First-principles data

| Compound | Symmetry | Method | Remark | E_mix (ref. ScInTe2 and ScTlTe2, both R-3m) [meV atom⁻¹] |
|---|---|---|---|---|
| In2TlSc3Te6 | No. 12 | WC | doubtful: it includes the strain energy of another functional's geometry | 0.831 |